Computed values

- YAg3Zn (P21/m): r2SCAN average volume per atom 19.4 Å³ per atom